1. GaLiPd2 (P63/mmc): DFT (r2SCAN) phonon-limited resistivity at room temperature along the most conductive direction (r2SCAN) 7.19 micro-ohm cm